Calculated properties

Formula; Case; Method; Remark; Formation energy shift for q = +1 at EF = EV under -2% in-plane biaxial strain on (001), energetically preferred orientation [meV]
α-Ge; point defect Ag_Ge, in its lowest form at each charge; hybrid DFT (HSE06); the spin is unsure; -184